Calculated properties

Compound, Space group, Case, Method, Remark, Result
Si, -, "Se at a substitutional site paired with Sn at a substitutional site, spin state with total moment 1 μB for defect charge +1 and 0 μB for defect charge 0", r2SCAN, -, mass-weighted displacement ΔQ between the charge states (+1/0) 0.33 amu^½ Å; largest displacement of an atom between the charge states (+1/0) 0.02 Å
pristine (110) surface of rutile GeO₂, -, "ordered monolayer of the carboxylic acid C9H18O2 (R-COOH → RCOO* + H*, R = octyl, H* on a surface anion), areal density 4.2 nm⁻², 3-molecule supercell", optB88-vdW on rev-vdW-DF2 geometries, "this kind of calculation missed its lab check; sensitive to the slab's thickness; such changes were mostly too negative; protons moved, so the layer isn't quite the equation's product", "change in work function on coating (the step in the vacuum level, with no band bending) -2.48 eV"
extra Sn atom in hydrogenated amorphous silicon carbide (SiC:H) with 42% H, -, "q = 0, cell-to-cell mean", r2SCAN, not checked against measurements; the glass is a bond-switching model; a lower path may be missing, barrier to migrate 10 Å from its lowest site 2.77 eV
Nb-Al compound NbAl₃, I4/mmm, "D0₂₂, (001)[010] shear, other stress components relaxed", r2SCAN, past the first instability in r2SCAN, volume change (at 24.5% shear strain) 4.7 %; volume change (at 28% shear strain) 5.9 %; volume change (at 31.5% shear strain) 7.2 %; volume change (at 35% shear strain) 8.5 %; volume change (at 38.5% shear strain) 10.0 %
additional cobalt atom in the amorphous Zr₂Al₂O₇ matrix, -, "in the 0 charge state, mean over the most stable site of each cell", r2SCAN, a learned potential made the glass; charge or spin leaves the guest in some cells, Bader charge of Co 0.66 e; net spin moment 2 μB
4H-SiC, -, "F replacing C paired with Ti replacing Si, 4H polytype, charge 0, spin 1/2, on the hexagonal site of Si and the quasi-cubic site of C, about Cs symmetry, nucleus: Ti with 3 C at 1.99 to 2.08 Å and 1 F at 2.02 Å, part of the defect and with the most spin", HSE06, "transition-metal guests' couplings missed their lab check; much of the isotropic part may be the PAW potential's error; the orbital term is left out, and may be large", principal ⁴⁷Ti hyperfine value (smallest in size) -4.76 MHz; principal ⁴⁷Ti hyperfine value (middle in size) 10.3 MHz; principal ⁴⁷Ti hyperfine value (largest in size) 33.8 MHz; core-polarization part of the isotropic ⁴⁷Ti hyperfine coupling 28.9 MHz
amorphous organosilicate dielectric (SiCOH) containing one -CH3 group per silicon atom (simulated as Si₂₂C₂₂O₃₃H₆₆), -, "reaction Si-CH3 + HBr → Si-Br + CH4 of one molecule with one Si-CH3 bond, at one 1.84 Å bond picked as typical, with the attacked Si bonded to O at 1.63, O at 1.63, O at 1.63 and C at 1.84 Å, and the leaving C to 3 H and 1 Si at angles of 111°, 111° and 111° to the bond, at the transition state", r2SCAN+rVV10, the glass is a bond-switching model, imaginary wavenumber with the rest of the glass held still 217 cm-1; distance from the attacked Si to the leaving C 2.34 Å; distance from the attacked Si to the molecule's Br 2.95 Å; distance from the molecule's Br to the transferred H 2.28 Å; distance from the leaving C to the transferred H 1.15 Å
cleavage of Si₂Cl₆* to 2 SiCl₃* on Si-terminated Mo₃Si(110) at 3.0 CO nm⁻² precoverage, -, supercell area of 1.35 nm², harmonic transition-state theory on optB88-vdW//rev-vdW-DF2, "the same calculation in rev-vdW-DF2 missed its lab check on clean surfaces' barriers; any barrier to entering the layer is left out; DFT didn't follow the whole path; may be too fast, as any rise to the separated fragments isn't counted", "log10 of the reaction probability per collision from the gas (300 °C, if the layer doesn't block it) -2.5"
"Hf at the Mo/TaN coincidence phase boundary, (110) plane of Mo against the Ta-terminated (0001) plane of WC-type TaN", -, "areal solute density 1/1.05 nm⁻², commensurate 15:14 surface cells, θ = 0.4°, ε(TaN) = 1.4%, -0.7%", RPBE, "not checked against measurements; an idealized interface, with no sites tried inside the TaN", segregation energy from a substitutional site in bulk Mo (negative if bound) (most stable site) 0.10 eV
non-crystalline Al₂O₃ carrying 7.2 OH per nm² of surface, -, "Si atom (in a molecule with no bond to the surface; bonded to 3 H and N; one of 3 alike) of intact adsorbed trisilylamine, adsorbed at an areal density of 0.90/nm²", PBEsol ΔSCF on r2SCAN+rVV10 geometries, "not checked against measurements; one small patch, and a learned potential made the glass; the surface is metastable, as it has a lower form", core-level Si 2p3/2 binding-energy shift (relative to Si bonded to 3 H and N in gaseous SiH3(NSi2H6)) -1.39 eV
TiC, Fm-3m, interstitial Ir, PBEsol on r2SCAN geometries, not checked against measurements; it pushes an atom of C off its site, solution energy (against bulk Ir) 7.66 eV
N_O near the a-HfO₂/a-InGaZn₄O₇ interface, -, "in the amorphous InGaZn₄O₇, 2.7 Å away from interface 1", TASK, one site in one model; the glass itself may hold the carrier; includes a wider rearrangement of the stack; an unsure charge correction; its depth differs with its charge; the same calculation in HSE06 missed its lab check, transition level above valence band of amorphous InGaZn4O7 (+5/+4) 1.41 eV
amorphous In-Ga-Zn oxide (In:Ga:Zn = 1:1:4), -, "Zn atom (with a share of the trapped electrons; neighbours O at 2.04, 2.07 and 2.11 Å; nearest metal Zn at 2.67 Å; 1.57 Å from the defect) at an O vacancy with one H 3.4 Å away (charge -1; as H on metal; the missing O was bonded to 1 Ga and 2 Zn; the metals nearest to the vacant site are Zn at 1.6 Å, Zn at 1.7 Å, Zn at 2.1 Å, Zn at 2.2 Å and Zn at 3.3 Å)", LAK on r2SCAN geometries, "such values missed their lab check; a learned potential made the glass; it may ionize in a larger cell; metals trap two of the electrons, and in HSE06 such forms are almost never as stable as charge +1; includes a lasting rearrangement of the glass", quadrupole coupling C_Q of ⁶⁷Zn -12.7 MHz; field-gradient asymmetry η 0.75
Ge-Ge bond-breaking attack of HF₂⁻(aq) on the Ge(OH)F₂-GeH₃ cluster model of germanium, -, "3 extra explicit H2O, [etchant] = 1 M, associative pathway", ωB97M-V/SMD//B3LYP-D4, this method missed its lab check, electronic energy of the reactant complex relative to the separated reactants -41.1 kJ/mol; electronic energy of the first intermediate relative to the separated reactants (adduct) -66.4 kJ/mol; electronic energy of the second transition state relative to the separated reactants (Ge-F forms and 3 H transfers) -26.8 kJ/mol; electronic energy of the second intermediate relative to the separated reactants (adduct) -68.5 kJ/mol; electronic energy of the third transition state relative to the separated reactants (Ge-Ge breaks and H transfer) 62.8 kJ/mol; electronic energy of the third intermediate relative to the separated reactants (with the bond broken and a new group on the center) 50.6 kJ/mol
reaction Mo(N(CH3)2)* → Mo(CH3NCH2)* + H* on Mo/Si-terminated tetragonal MoSi2(110), -, -, rev-vdW-DF2, this method puts whole depositions too far uphill, reaction energy (each species adsorbed separately) 0.27 eV
β-Ga₂O₃, C2/m, "Br replacing O, O site, CN = 3, incl. 2 Ga_oct, q = +1, N_def = 1×10^20 cm^-3, free-carrier scattering omitted", r2SCAN + T-matrix and Boltzmann transport, this method missed its lab check on dopants that give free carriers; the defect's scattering is probably a little low, mean phonon-defect scattering rate from the force-constant change alone (1.5 THz) 2.0 ns⁻¹; mean phonon-defect scattering rate from the force-constant change alone (2 THz) 13 ns⁻¹; mean phonon-defect scattering rate from the force-constant change alone (3 THz) 58 ns⁻¹; mean phonon-defect scattering rate from the force-constant change alone (4 THz) 76 ns⁻¹; mean phonon-defect scattering rate from the force-constant change alone (6 THz) 84 ns⁻¹
Ni, Fm-3m, "S migration by the interstitial mechanism, ferromagnetic, under 1 bar each of H2S and H2, as if the solution stayed dilute and no compound formed", r2SCAN + harmonic transition-state theory on rescaled RPBE geometries and vibrations, not checked against measurements; this functional tends to overestimate metals' moments, log10 of the permeability in atoms/(m s) (100 °C) -30.0; log10 of the permeability in atoms/(m s) (400 °C) -7.4; log10 of the permeability in atoms/(m s) (800 °C) 3.2
strontium fluoride (SrF₂), Fm3̄m, "cleavage fracture on (211) planes, CaF2-type, interlayer spacing of 1.18 Å at the cleavage plane, mixed Sr–F termination on both faces", r2SCAN, -, traction (at a rigid opening of 1.05 Å) 10.7 GPa; traction (at a rigid opening of 1.4 Å) 8.57 GPa; traction (at a rigid opening of 1.9 Å) 5.84 GPa; traction (at a rigid opening of 2.6 Å) 3.19 GPa; traction (at a rigid opening of 3.6 Å) 1.35 GPa
wurtzite-phase Al₀.₆₇Sc₀.₃₃N (0001) layer between two grounded Ti-terminated TiN (111) contacts, -, "8 cation planes thick, ordered alloy with zigzag chains of the rarer cation, rock-salt TiN strained to fit the film, abrupt single-domain model, with Ta in place of the metal of the electrode's first plane at its top interface, at the bottom electrode", LDA on r2SCAN+rVV10 geometries, the same calculation in r2SCAN+rVV10 missed its lab check; the electrode is strained by up to 5.6%; an electrode reconstructed; includes any change in the interface's bonding, change in the electron barrier on polarization switching (pointing away from the electrode minus toward it) -0.91 eV
gallium arsenide (GaAs), -, "Si replacing As paired with a vacancy on the As sublattice, spin state with total moment 0 μB for defect charge +2 and 1 μB for defect charge +1", r2SCAN, one charge is never the lowest (negative U), mass-weighted displacement ΔQ between the charge states (+2/+1) 5.40 amu^½ Å; largest displacement of an atom between the charge states (+2/+1) 0.55 Å
a-InGaZnO (In:Ga:Zn = 2:3:1), -, "O atom (bonded to 1 In and 3 Ga; 3.85 Å from the defect) at interstitial H (charge -1; as a hydroxyl; nearest metals Zn at 2.3 Å, Ga at 2.5 Å, In at 2.7 Å, In at 3.0 Å and Ga at 3.1 Å)", LAK on r2SCAN geometries, "such values missed their lab check; a learned potential made the glass; it may ionize in a larger cell; metals trap two of the electrons, and in HSE06 such forms are almost never as stable as charge +1; includes a lasting rearrangement of the glass", quadrupole coupling C_Q of ¹⁷O 3.81 MHz
"rearranged fluorinated hex-La₂O₃(0001) with F, F-substituted at 1.7 O per nm² (2 F per O)", -, "reaction O(surface) + F2(g) → 2 F(surface) + 1/2 O2(g), 1.20 nm² supercell", r2SCAN+rVV10, not checked against measurements, mean reaction energy (from zero up to this coverage) -5.32 eV
reaction Rh(C2H4)2(acac)* → Rh(C2H4)(acac)* + C2H4* on Rh(111) precovered with 10.2 O per nm², -, "1.57 nm² cell, acac: acetylacetonate", RPBE//rev-vdW-DF2, "includes a transfer of charge that depends on the cell, and is probably overstated; the reactant is unbound in this method, so this means little", activation barrier from the adsorbed reactant 0.71 eV
initially clean Cu(111) with 18.2 H atoms added per nm², -, "recoil ejection of Cu from the surface, kick along the outward normal to Cu, 9 Cu-Cu and 3 Cu-H bonds to the surface, 0.85 Å below the highest atom, 0.66 nm² cell at 0 K", PBEsol on r2SCAN geometries, the same calculation in r2SCAN missed its lab check on differences between elements' cohesive energies, frozen-atom removal energy (to take neutral Cu far away with every atom frozen) 5.56 eV
the reaction SiBrN(CH3)2* → SiN(CH3)2* + Br* on Si/Ti-terminated C54-TiSi2(131) (axes a < b < c), -, -, optB88-vdW//rev-vdW-DF2, not checked against measurements; a pose with a barely broken bond is lower, reaction energy (each species adsorbed separately) -1.25 eV
amorphous InGaZnO4 of low density (4.75 g/cm³), -, "O atom (bonded to 2 In and 1 Ga; 3.86 Å from the defect) at an O vacancy (charge +2; the missing O was bonded to 2 In and 1 Ga; nearest metals Ga at 2.1 Å, In at 2.3 Å, In at 3.2 Å, In at 3.2 Å and Zn at 4.0 Å)", r2SCAN, "not checked against measurements; a learned potential made the glass; includes a lasting rearrangement of the glass; without the cell's charged background, about 0.2 eV higher per unit of positive charge; with the core hole its sign may differ", initial-state O 1s binding-energy shift (relative to its element's mean in the defect-free film) -0.23 eV; initial-state O 1s binding-energy shift (relative to the same atom without the defect) 0.03 eV
amorphous La2Hf2O7, -, "reaction La-O + NH3 → La-NH2 + H-O of one molecule with one La-O bond, at one 2.43 Å bond picked for a low transition state, with the attacked La bonded to 5 O, and the leaving O to 1 Hf and 2 La at angles of 118° and 129° to the bond, at the transition state", r2SCAN+rVV10, a learned potential made the glass; other bonds change too; the attacked bond doesn't fully break, imaginary wavenumber with the rest of the glass held still 609 cm-1; distance from the attacked La to the leaving O 2.65 Å; distance from the attacked La to the molecule's N 2.78 Å; distance from the molecule's N to the transferred H 1.32 Å; distance from the leaving O to the transferred H 1.17 Å
the reactant complex of the gas-phase oxidative addition IrCp(CO) + HBr → IrHCpBr(CO), -, triplet, ωB97M-V//ωB97X-D3(BJ), not checked against measurements; strong spin-orbit coupling is left out, enthalpy at 298 K relative to the separated reactants -24.8 kJ/mol
zinc-blende ZnS, -, Re replacing Zn, DD-RSH-CAM, "spin-orbit coupling matters here, and is left out; less sure for a partly filled d or f shell", transition level above valence band (0/-1) 3.96 eV; transition level below conduction band (0/-1) 0.14 eV
reaction Ni(CH2CHCH2)(Cp)* → Ni(CH2CHCH2)* + (Cp)* on Ni/Si-terminated NiSi(111) precovered with 3.5 CH3 per nm², -, supercell area of 1.16 nm², r2SCAN+rVV10//rev-vdW-DF2, "the same calculation in rev-vdW-DF2 missed its lab check on clean surfaces' barriers; the layer rearranges into a higher form than its reference, and a lower one may exist; the barrier may be far too high, as the path may not begin at the reactant's lowest pose", activation barrier from the adsorbed reactant 0.76 eV
aqueous-phase ligand exchange [Co(C₂H₃O₂)(H₂O)₅]²⁺ + C₂H₃O₂⁻ → [Co(C₂H₃O₂)₂(H₂O)₄]⁺ + H₂O, -, "ligand, in any protonation state: acetate", LC-ωPBE-D3(BJ)/SMD//B3LYP-D4 with no outer waters, the same calculation in ωB97M-V/SMD missed its lab check; the method's mean absolute error on like measurements is 10.4 log units, log10 of the binding constant at 25 °C 13.8
cobalt silicide (CoSi), P2₁3, "suspended (110)-oriented film, 0.62 nm in thickness,, N = 12 layers, Si-terminated both sides, cleaved 0.58 Å above the next mixed Co/Si layer, F coverage 3.7 atoms/nm² (ordered, top face only), T = 300 K, current ∥ [11̄0]", r2SCAN, "not checked against measurements; magnetic here, unlike the bulk, perhaps spuriously; functionals differ widely on its moments; very sensitive to the Fermi level", ballistic conductance per width (Fermi level shifted by -0.2 eV) 1.91 G₀/nm; ballistic conductance per width (Fermi level shifted by -0.1 eV) 1.47 G₀/nm; ballistic conductance per width (Fermi level shifted by +0.1 eV) 0.789 G₀/nm; ballistic conductance per width (Fermi level shifted by +0.2 eV) 1.92 G₀/nm